According to PBE0-D3(BJ), gaseous InMe2(OiPr) has a In-C distance (centre to ligand) of 2.145 Å, a In-O distance (centre to ligand) of 2.009 Å, an intrinsic atomic orbital charge on the central In of 1.10 e and a Bader charge on the central In of 1.39 e. According to ωB97X-D3(BJ), gaseous InMe(OEt)⁻ (singlet, anion of: ethoxo(methyl)indium) has a In-C distance (center to ligand) of 2.294 Å, a In-O distance of 2.134 Å and a C-In-O angle of 96 degrees.